r2SCAN meta-GGA gives In₄N₃As [P3m1] (uniaxial [0001] strain of -2.4%) (remark: doubtful: the k-mesh, or the interpolation on it, may be too coarse) a shortest In–neighbor distance in the first coordination shell of 2.143 angstrom and a largest In–ligand distance in the first coordination shell of 2.220 angstrom.
r2SCAN+D3(BJ) gives ZnSiGeO₅ [C2/c] (remark: doubtful: it includes the strain energy of another functional's geometry) a formation energy per atom of -2.16 eV/atom.
GGA-PBEsol gives Ba₂SrSb₂AsP₃ [Cm] a volume of 27.5 Å³/atom.
r2SCAN+rVV10 gives MgTi₄SnC₂ [P6̄m2] a volume of 15.1 Å³/atom.
MS-B86bl gives YGaSi₂ [P4/mmm] (lattice fixed to that of YGaAl₂) a density of electronic states g(E) within roughly 0.2 eV on either side of the Fermi level of 0.360 states/eV per atom.
r2SCAN meta-GGA predicts that ordered Sr₂Sb₀.₅As₀.₅ [Cmcm] has an a-axis length of 6.992 angstrom, a cell parameter along the b axis of 17.34 angstrom, a c lattice constant of 7.014 angstrom, a ρ_calc of 4.274 g cm⁻³ and a mean NN distance of 3.273 angstrom.
PET-OMAD-S (machine-learned potential) gives Pb₃ZnSTe₂Se [Pm] a transverse acoustic velocity vT in polycrystalline form of 1.324 km s⁻¹ and a Debye temperature ΘD from the average sound velocity of 142.2 K.
r2SCAN meta-GGA gives Al₂SnTe [I4̄2d] a volume of 30.3 Å³/atom.